Calculated properties

| compound | case | functional | remark | BE(Si 2p3/2) − BE(Si 2p3/2, Si bonded to 3 Cl and Si in Si2Cl6 gas) [eV] |
|---|---|---|---|---|
| silanol-terminated SiO2 (α-cristobalite, (101) face) with 4.9 single ≡Si–OH sites per nm² | Si atom (in Cl5Si2; bonded to 2 Cl and Si, and to O of the surface) of the adsorbed product of the step O-H* + Si2Cl6 → O-Si(SiCl3)Cl2* + HCl (SiCl3 = trichlorosilyl), coverage 0.61 × 10¹⁴ cm⁻² | PBEsol ΔSCF on r2SCAN+rVV10 geometries | not checked against measurements; the product may have lower forms | -0.56 |